First-principles data

| Crystal | Symmetry | System | experiment | Functional | Remark | Result |
|---|---|---|---|---|---|---|
| CoGe2 | C2/m | (100) slab, 10.8 Å slab | - | SOGGA | doubtful: it includes the strain energy of another functional's geometry | surface energy per unit area 1.38 J/m2 |
| CuRh3Ti2 | P-3m1 | (10-10) slab, 7.4 Å slab | - | rev-vdW-DF2 | - | theoretical band gap 0.00 eV |
| AlGa5N6 | C222 | neutral fluorine in an interstitial position, 24-atom cell, chemical potentials of the pure elements | - | vdW-DF | doubtful: it includes the strain energy of another functional's geometry | defect formation energy 1.97 eV |
| PdRb2P2 | Cmcm | neutral phosphorus antisite on the palladium site, supercell of 30 atoms | - | DFT (r2SCAN) | - | total magnetization of the cell 1 Bohr magnetons; highest spin moment of any atom 0.200 Bohr magnetons |
| ZnMn2C | R-3m | (11-20) slab, 4.2 Å slab | - | HISS | - | net magnetic moment μ 1.69 μB/atom |
| SnNiSc | Pnma | (100) slab, 9.9 Å slab | - | DFT-PBEsol | doubtful: this method may have relaxed the cell to another structure than the given one | work function Φ 4.33 eV |
| HfTiRh2Si2 | Pmn21 | - | - | PET-OMat-S (machine-learned potential) | - | bulk modulus B 182 GPa |
| GaIn2Ag3Au3Y3 | Imm2 | - | - | hybrid DFT (HSE06) | - | density of electronic states g(E) within roughly 0.4 eV on either side of the Fermi level 0.298 states/eV per atom; mixing enthalpy with respect to F-43m YAuAgIn and F-43m YAuAgGa 1.353 meV atom⁻¹ |
| zircon-type VGdO4 | - | - | - | DFT-PBEsol | - | heat of formation -3.07 eV per atom |
| RhMo2Ti2 | I4/mmm | (110) slab, 4.4 Å slab | - | hybrid DFT (HSE06) | - | theoretical band gap 0.00 eV |
| InAgSe2 | R-3m | ruthenium incorporated on the silver sublattice, substituted fraction x = 1/13 | - | DFT (r2SCAN) | - | substitution energy 0.55 eV |
| Ag2Rb2GeS4 | C2/c | arsenic incorporated on the sulfur sublattice (site 2 of 2), substituted fraction x = 1/16 | - | hybrid DFT (HSE06) | - | cell length a 7.740 Å; b-axis lattice constant 22.62 Å; c-axis length 6.417 Å; ⟨d_NN⟩ (dopant site, 2-fold coordination) 2.469 Å; relative variation of the volume per atom 1.183 % |
| wurtzite-derived Mg2SbN3 | - | (100) slab, 5.1 Å slab | - | HSE12 | - | conduction band minimum below the vacuum level 2.76 eV |
| In3Ni3Mg2 | P63/mcm | neutral hydrogen in an interstitial position, 32-atom cell, chemical potentials of the pure elements | - | DFT (r2SCAN) | - | defect formation energy -0.16 eV |
| Sn3GeSi10 | Cm | neutral H interstitial, 42-atom cell, from the pure elements | - | DFT (r2SCAN) | - | defect formation energy 0.87 eV |
| Al2In2PAs3 | Amm2 | germanium incorporated on the arsenic sublattice (site 1 of 2), substituted fraction x = 1/12 | - | PET-OMat-S (machine-learned potential) | - | substitution energy 1.26 eV |
| Mo3VS3Te5 | P1 | Bi substituting for Mo (site 1 of 3), 1 in 6 | - | r2SCAN+SOC | - | density of electronic states g(E) within roughly 0.4 eV on either side of the Fermi level 0.472 states/eV per atom |
| Sc2C3N6 | R32 | - | - | DFT (r2SCAN) | - | C33 361.6 GPa; C44 30.52 GPa; Poisson's ratio (Voigt–Reuss–Hill average) 0.344; aggregate compressional wave velocity V_P 7.793 km s⁻¹; polycrystalline transverse sound velocity 3.805 km s⁻¹; elastic Debye temperature θ_D 532.4 K |
| AgCoBa2N | P4/mmm | iron incorporated on the cobalt sublattice, substituted fraction x = 1/6 | - | DFT (r2SCAN) | doubtful | cell length a 5.822 Å; c-axis length 3.593 Å; ⟨d_NN⟩ (dopant site, 2-fold coordination) 1.830 Å; relative variation of the volume per atom 2.754 % |
| Zr3Hf4N7 | C2/m | neutral zirconium monovacancy (site 1 of 2), supercell of 42 atoms | - | DFT (r2SCAN) | - | average nearest-neighbor outward relaxation at the defect site 0.056 Å; maximum host-atom displacement 0.090 Å |
| Al3PdY3Si2 | - | slab cut parallel to the (10-10) plane, approximately 12 Å thick, indexed in the ordered unit cell, with Gd on the outermost Y sites | - | hybrid DFT (HSE06) | - | net magnetic moment μ 0.78 μB/atom |
| Al3In3N4P2 | P1 | neutral aluminum monovacancy (site 2 of 3), supercell of 24 atoms | - | HSEsol | - | theoretical largest spacing between adjacent energy levels near the Fermi level 0.577 eV; theoretical occupied-unoccupied gap 0.577 eV; total magnetization of the cell 1 Bohr magnetons; highest spin moment of any atom 0.169 Bohr magnetons |
| CdLiCsO2 | C2/m | - | - | DFT (r2SCAN) | - | conduction-band effective mass 0.35 m_e |
| FeTlSe2 | C2/m | (100) slab, 10.3 Å slab | bulk FeTlSe2 (C2/m): band gap 0.68 eV (electrical conductivity vs temperature) | HISS | not the ground state; doubtful | theoretical band gap 0.68 eV |